Calculated properties

We ran DFT (PBEsol) on monoclinic BaRa₃Pd₂O₆ [C2, no. 5] and found that its E_f is -1.93 eV/atom.
We ran MACE-MPA-0 (machine-learned potential) on SrNiSi2 [R-3m] and found that its E_f is -0.55 eV/atom.
When monoclinic ordered Hf₀.₇₅Zr₁.₂₅S [Cm, no. 8] is calculated with DFT (PBEsol), the E_f is -1.16 eV/atom.
When hexagonal TiVB₄ [P6/mmm, no. 191] is calculated with hybrid DFT (HSE06) (remark: doubtful: it includes the strain energy of another functional's geometry), the E_f is -0.97 eV/atom.
We ran DFT (PBEsol) on tetragonal Ag₂LuGaSe₄ [I4̄, no. 82] and found that its E_f is -0.67 eV/atom.
We ran hybrid DFT (HSE06) on tetragonal NaCd₂GaO₄ [I4̄2m, no. 121] and found that its E_f is -1.47 eV/atom.
We ran DFT (r2SCAN) on trigonal Cd₃Hg₃Se₅Te [P3m1, no. 156] and found that its E_f is -0.48 eV/atom.
We ran hybrid DFT (HSE06) on monoclinic HfNbV₂C₄ [P2/m, no. 10] (remark: doubtful: it includes the strain energy of another functional's geometry) and found that its E_f is -0.64 eV/atom.
We ran vdW-DF-cx on hexagonal Pt₃B [P6₃22, no. 182] and found that its E_f is -0.15 eV/atom.
We ran LDA+SOC on hexagonal RuRh [P6̄m2, no. 187] and found that its E_f is 0.03 eV/atom.
When Hf2WAl3 [R-3m] is calculated with SG4, the E_f is -0.35 eV/atom.
When Rb2YScSe3S [Pm] is calculated with SevenNet-0 (machine-learned potential), the E_f is -1.71 eV/atom.
We ran DFT (r2SCAN) on tetragonal Al₂LaPtGa [I4mm, no. 107] and found that its E_f is -0.99 eV/atom.
When monoclinic BaAs₂P [C2/m, no. 12] is calculated with DFT (LDA), the E_f is -0.67 eV/atom.
We ran DFT (r2SCAN) on orthorhombic Bi₂VO₅ [Cmc2₁, no. 36] and found that its E_f is -1.81 eV/atom.
We ran optB88-vdW on rhombohedral Sr₄N₂HBr [R3̄m, no. 166] (remark: doubtful: it includes the strain energy of another functional's geometry) and found that its E_f is -1.23 eV/atom.
We ran DFT (LDA) on tetragonal HfScInAl [I4/mmm, no. 139] (remark: doubtful: it includes the strain energy of another functional's geometry) and found that its E_f is -0.36 eV/atom.
We ran DFT (LDA) on rhombohedral ZrSn₂Se₆ [R3̄, no. 148] and found that its E_f is -0.60 eV/atom.
When tetragonal Na₂HgSiS₄ [I4̄2m, no. 121] is calculated with hybrid DFT (HSE06), the E_f is -0.87 eV/atom.
We ran SG4 on rhombohedral ordered SrSe₀.₅Te₀.₅ [R3̄m, no. 166] and found that its E_f is -1.83 eV/atom.
When trigonal NaScS₂ [P3̄m1, no. 164] is calculated with RPA@r2SCAN, the E_f is -2.07 eV/atom.
We ran DFT (r2SCAN) on tetragonal La₂AsO₂ [I4/mmm, no. 139] and found that its E_f is -2.91 eV/atom.
When triclinic TlIn₃H₄Se₄ [P1, no. 1] is calculated with r2SCAN+D3(BJ), the E_f is -0.36 eV/atom.
We ran DFT (r2SCAN) on cubic Mo₇Ge [Pm3̄, no. 200] and found that its E_f is 0.02 eV/atom.
We ran SCAN on tetragonal ZnLaSn [I4/mmm, no. 139] (remark: doubtful: it includes the strain energy of another functional's geometry) and found that its E_f is -0.59 eV/atom.
We ran PET-MAD-S 1.6 (machine-learned potential) on tetragonal CuTaN₂ (copper tantalum nitride) [I4₁/amd, no. 141] and found that its E_f is -0.69 eV/atom.
We ran r2SCAN+rVV10 on monoclinic CaGeBr₄ [C2/m, no. 12] and found that its E_f is -1.63 eV/atom.
We ran r2SCAN+rVV10+SOC on tetragonal HfSn₂ [I4/mmm, no. 139] and found that its E_f is -0.19 eV/atom.
When monoclinic AlGaSSe₂ [Cc, no. 9] is calculated with DFT (PBEsol), the E_f is -0.71 eV/atom.
When ZrTiAg [I4mm] is calculated with DFT (PBEsol), the E_f is -0.09 eV/atom.
When monoclinic CuAgGe₄P₆ [Cm, no. 8] is calculated with r2SCAN+D3(BJ), the E_f is -0.06 eV/atom.
When rhombohedral BiAlSb₂S₆ [R3m, no. 160] is calculated with r2SCAN+D3(BJ), the E_f is -0.54 eV/atom.